According to r²SCAN, the (201) surface of SrTa2O6 in Pnma has an ionisation energy of 6.01 eV.
According to r²SCAN, the (110) face of CsCuO in Cmcm has an ionisation energy of 1.59 eV.